Simulation summary

When BaSrTiSnO6 in P42/mmc, No. 131 is calculated with rigid-ion Morse (force field), the elastic Debye temperature θD is 533.2 K.
We ran SevenNet-0 (machine-learned potential) on CaHgOS in P63mc, No. 186 (+1.6% biaxial (0001) strain at constant perpendicular cell length) (remark: without LO-TO splitting) and found that its highest optical phonon frequency at Γ is 451 cm-1.
We ran PBE on Pb2SnTiO6 in I4mm, No. 107 (remark: without LO-TO splitting) and found that its highest optical phonon frequency at Γ is 789 cm-1.
We ran LAK on Mg2TiHfO6 in R3 (remark: doubtful) and found that its directional harmonic mean hole mass ⟨1/mh*⟩⁻¹ is 2.726 mₑ.
We ran PBE on a free-standing 2D crystal of AgInI2 (+1.6% uniaxial strain along the shortest lattice vector) and found that its length of lattice vector a is 4.667 Å, its lattice constant b is 9.308 Å, its average nearest-neighbor distance is 2.956 Å, its out-of-plane distance between the outermost atoms is 5.361 Å, its shortest bond length from Ag to its first coordination sphere is 2.866 Å and its maximum distance from Ag to its first-shell neighbors is 3.131 Å.
When Hf2TiS6 in P-3m1, No. 164 is calculated with PBE+D3(BJ), the average volume per atom is 20.4 Å^3/atom.
We ran HSE06 on VFeP2S6 in C2 (at 2 GPa) (remark: doubtful: the step to a band edge, which was taken from another method's bands, may not hold here) and found that its calculated VBM–CBM gap is 2.17 eV.
We ran CHGNet 0.3.0 (machine-learned potential) on ordered W0.5Mo0.5O3 in Amm2, No. 38 (+1% biaxial strain parallel to (001)) and found that its average volume per atom is 14.7 Å^3/atom.